Calculated properties

HSE06 gives a (110)-oriented surface of tetragonal Sc₃BC₃ (P4/mmm) (9.3 Å film) (remark: doubtful: it includes the strain energy of another functional's geometry) a surface energy per unit area of 1.20 J/m2. PBEsol gives monoclinic Tl₅LaS₄ (C2/m) a bulk elastic modulus of 22 GPa. HSE06 predicts that monoclinic HfLaBa₂O₆ (C2/m) has a DOS within ~0.4 eV of E_F of 0.757 states/eV per atom. r2SCAN predicts that cubic Fe₈Mn₃Si₅ (Pm3̄m) has a magnetic moment per atom of 0.56 Bohr magnetons per atom. HISS+SOC gives a (010)-oriented surface of monoclinic Cd₂Cs₂OSe₂ (C2/m) (8.7 Å film) an EA of 2.26 eV. HSE06 gives the (010) surface of HfMnO4 (P2/c) (15.4 Å film) (remark: not the ground state) a magnetic moment per atom of 0.50 Bohr magnetons per atom. HSE06 predicts that a (001)-oriented surface of tetragonal AlP (P4₂/mnm) (11.7 Å film) has an ionization potential (IP) of 6.10 eV. optB86b-vdW predicts that a (001)-oriented surface of monoclinic RhAsP (P2₁/c) (11.0 Å film) has a calculated electronic band gap of 0.00 eV. HSE06 predicts that a (010)-oriented surface of orthorhombic GaPtSc (Pnma) (4.3 Å film) (remark: doubtful: it includes the strain energy of another functional's geometry) has a surface energy per unit area of 1.63 J/m2. r2SCAN gives an indium-on-magnesium substitution (InMg) in β-Mg₂Si (1 in 16) a calculated energy separation between the highest filled and lowest empty states of 0.000 eV. PBEsol predicts that cubic Ni₃MnSe₄ (P4̄3m) (remark: doubtful: the average over energy may be far from the value at the Fermi level itself, and can even change the other way) has a DOS within ~0.4 eV of E_F of 0.651 states/eV per atom. rVV10 gives PbAt2 (R-3m) a mean atomic volume of 45.3 Å³ per atom. PET-OMat-S (machine-learned potential) predicts that AuCoS2 (R-3m) has a bulk elastic modulus of 106 GPa. rev-vdW-DF2 gives monoclinic Ti₂Br₃ClI₂ (Pm) (remark: doubtful: the cells may differ in a second way, such as a distortion that only some of them made, so their differences needn't come from the stated change) a DOS within ~0.4 eV of E_F of 0.940 states/eV per atom and a ΔE_mix vs. Cmcm TiBr₂I and Cmcm TiCl₂I of -0.759 meV per atom. HSE06 gives tetragonal Cu₂AgMg (I4/mmm) (remark: doubtful: it includes the strain energy of another functional's geometry) a ΔH_f of -0.06 eV atom⁻¹. HSE06 gives Mg6AgAl (I4/mmm) a calculated electronic band gap of 0.00 eV. vdW-DF gives a neutral selenium vacancy (VSe) (site 4 of 4) in trigonal TaHf₂S₂Se₄ (P3m1) (36-atom cell) a DOS within ~0.4 eV of E_F of 0.224 states/eV per atom. PBEsol gives triclinic Ga₃Al₅P₄As₄ (P1) a mean atomic volume of 17.3 Å³ per atom. LDA predicts that orthorhombic Zn₃CdMgTe₅ (Imm2) has a calculated electronic band gap of 1.29 eV. r2SCAN predicts that a neutral indium vacancy (VIn) in tetragonal InAsO₄ (I4₁/amd) (36-atom cell) has an average outward displacement of the defect's nearest neighbors of 0.104 Å and a maximum host-atom displacement of 1.235 Å. PBEsol predicts that a (112̄0)-oriented surface of hexagonal PdSmP (P6₃/mmc) (6.2 Å film) has a magnetic moment per atom of 1.76 Bohr magnetons per atom. HSE06+D3 gives an ultrathin sheet of monoclinic HBiSe₂O₆ (Cc) (1 layer) (remark: doubtful) an EA of 1.82 eV. PBEsol predicts that a neutral H interstitial in Cu7BiO12 (Im-3) (40-atom cell, from the pure elements) has a formation energy E_f of -0.98 eV. r2SCAN predicts that a (112̄0)-oriented surface of rhombohedral TiTa₃C₄ (R3̄m) (4.7 Å film) has a surface energy per unit area of 3.78 J/m2. PBEsol+SOC gives a (110)-oriented surface of cubic CeMg (Pm3̄m) (8.0 Å film) a workfunction of 3.33 eV. PBEsol predicts that a manganese-on-cobalt substitution (MnCo) (site 3 of 4) in tetragonal FeCo (P4mm) (1 in 16) has a DOS within ~0.4 eV of E_F of 0.866 states/eV per atom, a spin polarisation in the vicinity of the Fermi level of -38.70 %, a net spin magnetic moment per cell of 70.24 Bohr magnetons and a maximum local spin moment of 2.703 Bohr magnetons. HSE06 predicts that triclinic Ni₂Pt₃Fe (P1̄) has a magnetic moment per atom of 1.09 Bohr magnetons per atom. HSE06 gives a neutral oxygen vacancy (VO) (site 3 of 3) in orthorhombic TaNaO₃ (Cmcm) (40-atom cell) (remark: doubtful: the cells may differ in a second way, such as a distortion that only some of them made, so their differences needn't come from the stated change) a calculated widest band gap in the vicinity of the Fermi level of 2.998 eV. When undoped TaNaO3 (perovskite) is measured, the band gap is 4.0 eV (approximate value). HSE06 gives the (001) surface of CaIn2Ir4Sn4 (I-42m) (9.6 Å film) (remark: doubtful) a DOS within ~0.2 eV of E_F of 0.377 states/eV per atom. TM predicts that a (110)-oriented surface of tetragonal ZnRh₂Mo (P4/mmm) (7.9 Å film) has a workfunction of 4.75 eV. r2SCAN+D3(BJ) predicts that a sheet of MgV2Cl6 (C2/m) (1 layer) (remark: not the ground state) has a maximum local spin moment of 2.625 Bohr magnetons. PBEsol gives cubic Pd (Fm3̄m) a DOS within ~0.4 eV of E_F of 1.783 states/eV per atom.